Calculated properties

Task: estimate the RPBE ΔSCF on r²SCAN+rVV10 geometries result for a surface Ru atom (bonded to 6 Al and 4 Ru, and to Cl of the adsorbate; level with the adsorbate-free surface's top heavy atom; one of 2 alike) beside reacted InCl3 (split into ClIn (on Ru) and 2 × Cl (on Al and Ru)) on RuAl(110) (clean surface) (surface coverage 1.00 nm⁻²) (remark: its lab check passed, but had no case like this; other products may be lower).
Answer: Ru 3d5/2 relative binding energy (substrate line set to zero) -0.01 eV